DFT results

At the DD-r2SCAN level, In on the P site (InP) in zinc-blende InP (total magnetization (μB): 1 for q = -1, 0 for q = -2) shows a mass-weighted displacement ΔQ between the charge states (-1/-2) of 3.09 amu^½ Å and a largest displacement of an atom between the charge states (-1/-2) of 0.12 Å.
According to RPBE ΔSCF on r2SCAN+rVV10 geometries, an N atom (bonded to 2 C and Hf, and to Mo of the surface; one of 3 alike) of intact adsorbed Hf(NEtMe)4 on Mo(110) (clean surface) (adsorbed at a surface density of 0.65 × 10¹⁴ per cm²) (remark: its lab check passed, but had no case like this) has a core-level N 1s binding energy (from the Fermi level, calibrated to one measured line) of 398.67 eV.
According to optB88-vdW//rev-vdW-DF2, SiH2Cl2(ad) → SiH2Cl(ad) + Cl(ad) on Ni-terminated δ-Ni2Si(100) (axis lengths b < a < c) with Ni precoverage 22.9 nm⁻² (cell cross-section 1.05 nm^2) (remark: the same calculation in rev-vdW-DF2 missed its lab check on clean surfaces' barriers; an adsorbed state may be short-lived; it may split as it lands; the path may rise further; only an estimate, as no saddle converged; further bonds break past the saddle) has an activation barrier from the adsorbed reactant of 0.04 eV.
At the LAK on r2SCAN geometries level, an O atom (bonded to 2 Ga and 2 Zn; 2.90 Å from the defect) at an O vacancy holding one H (charge -1; as H on metal; the missing O was bonded to 1 Ga and 2 Zn; nearest metals Zn at 1.6 Å, Ga at 1.6 Å, Zn at 2.6 Å, Zn at 2.7 Å and Zn at 3.4 Å) in non-crystalline In–Ga–Zn oxide with [In]:[Ga]:[Zn] = 2:1:1 (remark: such values missed their lab check; a learned potential made the glass; it may ionize in a larger cell; metals trap two of the electrons, and in HSE06 such forms are almost never as stable as charge +1) shows a quadrupole coupling C_Q of ¹⁷O of -2.06 MHz.
According to TASK on r2SCAN geometries, α-Ga2O3 (R-3c) with Ge on 3.12% of the Ga sites (1.3×10²¹ cm⁻³) (periodic array of neutral dopants, at the undoped r2SCAN lattice, no spin-orbit coupling) (remark: not checked against measurements) has a dopant scattering potential for electrons (rms matrix element times cell volume, between states 0.70 Å⁻¹ apart and 1.31 eV from the band edge) of 79 eV Å³.
At the HSE06 level, Pd on Ga's site in beta-Ga2O3 (space group C2/m) (charge 0, spin 1/2, on the Ga site with 6 O at a mean 2.00 Å, about C1 symmetry, nucleus: O with 3 Ga at 1.85 to 2.02 Å and 1 Pd at 2.23 Å, 2.23 Å from the atom with the most spin) shows a net p spin on the atom (in its PAW sphere) of 0.100 electrons.
According to HISS, interstitial O near the interface of SiO2 on the polar faces of 4H-SiC (2.2 Å into the 4H-SiC from interface 2, the C face, (000-1), of 4H-SiC against SiO2, bonded to 3 Si at charge +2, bonded to 1 C + 2 Si at charge -2) (remark: one site in one model; includes a wider rearrangement of the stack; involves a charge that breaks a bond of the interface's own; the defect moves or rebonds away from this site; its depth differs with its charge; the same calculation in HSE06 missed its lab check) has an effective correlation energy U (charge +1) of 0.94 eV and an effective correlation energy U (charge 0) of 1.27 eV.
At the r2SCAN level, an O atom (bonded to 1 Ga and 2 Zn; 3.07 Å from the defect) at interstitial H (charge -1; as H on metal; nearest metals Zn at 1.7 Å, Zn at 1.8 Å, Zn at 2.7 Å, Zn at 3.0 Å and Zn at 3.3 Å) in amorphous Ga-Zn oxide (Ga:Zn = 1:2) (remark: such values missed their lab check; a learned potential made the glass; usually not the lowest form at this charge; includes a lasting rearrangement of the glass) shows a quadrupole coupling C_Q of ¹⁷O of 4.77 MHz and a field-gradient asymmetry η of 0.84.
According to r2SCAN, an In atom (bonded to 6 O and 1 H; to 5 O without the defect; 1.92 Å from the defect) at an O vacancy holding one H (charge +1; as H on metal; the missing O was bonded to 2 In and 2 Zn; nearest metals In at 1.9 Å, Zn at 2.0 Å, Zn at 2.4 Å, In at 2.6 Å and Ga at 3.5 Å) in non-crystalline In–Ga–Zn oxide with [In]:[Ga]:[Zn] = 5:1:3 (remark: not checked against measurements; a learned potential made the glass; without the cell's charged background, about 0.2 eV higher per unit of positive charge; with the core hole its sign may differ) has an initial-state In 1s binding-energy shift (relative to its element's mean in the defect-free film) of 0.04 eV and an initial-state In 1s binding-energy shift (relative to the same atom without the defect) of 0.37 eV.
According to HSE06 on r2SCAN geometries, an O atom (of a hydroxyl; neighbours Zn at 2.01 Å (which has 4 O), In at 2.24 Å (4 O); H at 0.977 Å; 0.98 Å from the defect) at interstitial H (charge -1; as a hydroxyl; nearest metals Zn at 2.5 Å, In at 2.7 Å, Zn at 2.7 Å, Zn at 2.8 Å and In at 3.1 Å) in amorphous In-Ga-Zn oxide (In:Ga:Zn = 2:1:3) (remark: such values missed their lab check; a learned potential made the glass; metals trap two of the electrons, and in HSE06 such forms are almost never as stable as charge +1; includes a lasting rearrangement of the glass) has a quadrupole coupling C_Q of ¹⁷O of -5.64 MHz and a field-gradient asymmetry η of 0.05.
According to r2SCAN+rVV10//rev-vdW-DF2, the surface step CHCHCHCHCCH* + O* → CHCHCCHCCH* + OH* on the (100) face of iridium (remark: the same calculation in rev-vdW-DF2 missed its lab check) has an activation barrier from the separately adsorbed reactants of 1.27 eV.
According to PBEsol on HSE06 geometries, an O vacancy with added N (charge +3; spin moment 2 μB; 0.1 Å into the amorphous HfO2 from the interface; nearest its centre are N at 0.0 Å, O at 1.2 Å and In at 2.3 Å) in a stack of non-crystalline HfO2 layer over a non-crystalline InGa3Zn2O8 underlayer (remark: atoms' shifts narrowly missed their lab check; one small model of the interface; includes a wider rearrangement of the stack; atoms move off their sites) has an initial-state O 1s binding-energy shift caused by the defect (one atom 3.4 Å from the defect's centre) of 0.33 eV, an initial-state Hf 4f binding-energy shift caused by the defect (one atom 3.4 Å from the defect's centre) of 0.77 eV, an initial-state Ga 2p binding-energy shift caused by the defect (one atom 3.5 Å from the defect's centre) of 0.36 eV and an initial-state O 1s binding-energy shift caused by the defect (one atom 3.7 Å from the defect's centre) of 0.24 eV.
At the transition-state theory on RPBE with PBEsol's prefactor level, a lone Pb ad-atom on Rh(111) (remark: the same calculation in r2SCAN+rVV10 missed its lab check on barriers; only a scale, as the barrier is under 3 kT) shows a rate per path of hopping in the easiest direction (25 °C) of 5e+10 s⁻¹, a rate per path of hopping in the easiest direction (100 °C) of 9e+10 s⁻¹, a rate per path of hopping in the easiest direction (250 °C) of 1.7e+11 s⁻¹ and a rate per path of hopping in the easiest direction (400 °C) of 2.5e+11 s⁻¹.
At the r2SCAN level, a Si dangling bond (backed by two Si and one Ge, a centre of the Pb family) with added H near the interface of SiO2/Si0.75Ge0.25(001) strained to Si (at a depth of 0.9 Å in the Si0.75Ge0.25 from interface 1) (remark: one site in one model; a lower structure may be missing; the same calculation in HSE06 missed its lab check) shows a passivation reaction energy (negative if exothermic) exchanging atoms with H2 molecules (Fermi level at mid-gap of Si0.75Ge0.25) of -1.11 eV.
According to DD-r2SCAN, an Ag dopant on a Mg site (AgMg) in B1 MgO (total magnetization (μB): 1 for q = 0, 0 for q = -1) (remark: such values missed their lab check) has a relaxation energy (charge 0, from the geometry of charge -1) of 1.33 eV, a Huang Rhys factor (charge 0, from the geometry of charge -1) of 20, an effective phonon energy (charge 0, along the 0/-1 configuration coordinate) of 61 meV, a relaxation energy (charge -1, from the geometry of charge 0) of 1.45 eV, a Huang Rhys factor (charge -1, from the geometry of charge 0) of 21 and an effective phonon energy (charge -1, along the 0/-1 configuration coordinate) of 62 meV.
According to DD-r2SCAN, a pair made of a C dopant on an O site and an As dopant on a Si site (CO–AsSi) in quartz (SiO2) (space group P3_221) (total magnetization (μB): 0 for q = +1, 1 for q = 0) (remark: it has rearranged away from the named sites; the same atoms are lower as another defect) has a mass-weighted displacement ΔQ between the charge states (+1/0) of 2.65 amu^½ Å and a largest displacement of an atom between the charge states (+1/0) of 0.31 Å.
At the r2SCAN-D4/SMD//B3LYP-D4 level, the aqueous cleavage of the Ga-N bond of Ga(OH)2(H2O)-NHGa(OH)2(H2O) (a cluster model of GaN) by HF2⁻ (3 further explicit waters, etchant at 1 mol/L, a path on which the metal first binds the new group) (remark: this method missed its lab check; the change with temperature is unreliable; the metal has fewer neighbors than in many solids, so may react far more easily than its film; the metal may hold too few waters; ωB97M-V's barriers on metals are below measured ones; forms with a further bridge, which can be much lower, were left out) shows a log10 of the Eyring rate per bond in s⁻¹ (80 °C, 1 mol/L of etchant) of 4.5.
At the HSE06 on r2SCAN geometries level, 4H-SiC:V (P63mc, [V] = 3.0×10²¹ cm⁻³, 6.25% of Si sites) (periodic array of neutral dopants, site beside 4 C (quasi-cubic), at the undoped r2SCAN lattice, no spin-orbit coupling) (remark: not checked against measurements) shows a theoretical band gap of the undoped host of 3.137 eV and a theoretical change in the band gap on doping (between the host-like band edges) of 0.112 eV.
According to HSE06 on r2SCAN geometries, a Ga atom (bonded to 5 O at 1.90 to 2.00 Å) in amorphous oxide of In and Ga in the atomic ratio 1:5 (pristine structure from quench run 5) (remark: such values missed their lab check; a learned potential made the glass) has a quadrupole coupling C_Q of ⁷¹Ga of -13.4 MHz.
According to r2SCAN+rVV10//rev-vdW-DF2, the reaction Si3H8* → SiH3SiH2SiH2* + H* on Ni/Si-terminated NiSi(111) precovered with 1.9 dmap per nm² (1.54 nm² cell, dmap: 1-dimethylamino-2-propoxide) (remark: the same calculation in rev-vdW-DF2 missed its lab check on clean surfaces' barriers; the layer has a lower arrangement that the search missed; getting through the layer probably has a higher barrier; no saddle, as the path falls straight to the products; the top lies below the separated reactants or products) has an energy of the proposed path's top relative to the gas-phase reactant of -0.60 eV.
According to r2SCAN, a vacant Si site near the interface between a SiO2 overlayer and Si0.5Ge0.5(001) constrained to the in-plane lattice of Si (0.6 Å deep in the a-SiO2 layer measured from interface 1, bonded to 1 Ge, 2 O and 1 Si) (remark: one site in one model; shallow levels aren't counted; its rebonding leaves an atom further out short of a bond) has a stable charge with the Fermi level at the VBM of Si0.5Ge0.5 of -1 e and a stable charge with the Fermi level at the CBM of Si0.5Ge0.5 of -2 e.
At the DD-PBE0 on r2SCAN geometries level, an extra Sn atom in amorphous Ta2O5 (charge +2, Fermi level at mid-gap, mean over cells' lowest sites) (remark: not checked against measurements; a learned potential made the glass; the glass settled further in some cells) shows a solution energy (against a free Sn atom) of -4.53 eV.
At the r2SCAN level, a Ga atom (neighbours O at 1.87, 1.89 and 1.92 Å; H at 1.81 Å; nearest metal Ga at 2.62 Å; 1.58 Å from the defect) at an O vacancy holding one H (charge 0; as H on metal; the missing O was bonded to 2 Ga and 1 Zn; nearest metals Ga at 1.6 Å, Ga at 1.9 Å, Zn at 2.3 Å, Ga at 3.0 Å and Ga at 3.3 Å) in amorphous oxide of Ga and Zn in the atomic ratio 5:1 (remark: not checked against measurements; a learned potential made the glass; this method's Ga and In couplings were 30 to 70% too small in two measured radicals; the isotropic part lacks core polarization; this form is never the stable one in HSE06) shows an isotropic ⁶⁹Ga hyperfine coupling of 557 MHz, a principal ⁶⁹Ga hyperfine value (smallest in size) of 516 MHz, a principal ⁶⁹Ga hyperfine value (middle in size) of 525 MHz and a principal ⁶⁹Ga hyperfine value (largest in size) of 630 MHz.
At the HSE06-D3//r2SCAN+rVV10 level, pyridine adsorbed on AlN(10-10), with one F on each top Al and one H on each top N (coverage 1.08 × 10¹⁴ cm⁻², molecular state) (remark: not checked against measurements) shows an adsorption energy (negative if bound) of -0.74 eV.